Simulation summary

h-boron nitride in P6₃/mmc, Mg-on-B substitution next to an O-on-N substitution, at the measured lattice, charge +1, spin 1/2, about Cs symmetry, nucleus: B with 3 N at 1.44 to 1.45 Å, 3.76 Å from the atom with the most spin, mean of 2 alike by DD-PBE0 on HSE06 geometries -> a_iso(¹¹B) 3.55 MHz, dipolar hyperfine coupling T of ¹¹B (A∥ = a_iso + 2T) 0.81 MHz, ¹¹B quadrupolar coupling constant CQ 3.74 MHz, spin-up minus spin-down electron count in the atom's Voronoi cell 0.003 electrons